SnPbSe₂ (space group P4/mmm)
functional: WC
remark: doubtful: it includes the strain energy of another functional's geometry
E_mix (ref. PbSe and SnSe, both Fm3̄m): 7.410 meV/atom